Calculated properties

At the phonons alone in r2SCAN, at 300 K level, Sc3HfN4 in Pm-3m shows a mean free path of electrons at 300 K in r2SCAN of 16.7 nm.
At the isotropic Eliashberg theory in r2SCAN level, CuBe3Al2 in P63/mmc shows a superconducting temperature by isotropic Eliashberg theory in r2SCAN of 0.5 K.